Computed values

| Formula | Symmetry | Case | Method | Remark | Surface energy γ [J m⁻²] |
|---|---|---|---|---|---|
| chalcopyrite CdSnP2 | I-42d | (116) surface | r2SCAN | - | 0.74 |
| As1 Ge1 Te1 (001) | Pnna | - | r2SCAN | - | 0.04 |
| Ba3Ru4O12 | Im-3m | (211) surface | r2SCAN | - | 1.00 |
| MgIn | P4/mmm | (100) surface | r2SCAN | - | 0.63 |
| Ni1 O9 Ti2 Zn3 (11-20) | P3c1 | spin polarization neglected | r2SCAN | - | 1.31 |
| Bi6 Ir1 O12 (3-1-21) | R-3 | - | r2SCAN | perhaps lowered by a distortion | 0.44 |
| Cu4Hg2Zn | R-3 | (10-11) surface | r2SCAN | perhaps lowered by a distortion | 0.94 |
| Ag3 Au3 Nb2 Te8 (11-20) | R3m | - | r²SCAN+rVV10 | - | 0.55 |
| K1 Mg2 S2 Sc1 Se2 (0001) | P-3m1 | - | r2SCAN | - | 0.59 |
| Ge2 O16 Th1 Zr5 (103) | P-42m | - | r2SCAN | - | 1.46 |
| La1 Li1 Mg2 (100) | F-43m | - | r2SCAN | - | 0.85 |
| NiCu4Al5 | C2/m | (40-1) surface, no spin | r2SCAN | - | 1.65 |